monoclinic ZrO2, pair made of tantalum replacing zirconium and a vacant zirconium site (Ta_Zr–Va_Zr), charge -3, atom: O with 2 Zr at 1.93 to 2.01 Å, 2.1 Å from the defect by HSE06 ΔSCF on r2SCAN geometries (remark: such values missed their lab check) → oxygen 1s core-electron binding energy minus its value at the same site in the defect-free lattice -1.41 eV, O 1s XPS chemical shift vs. the mean of all oxygen sites in the defect-free crystal -1.66 eV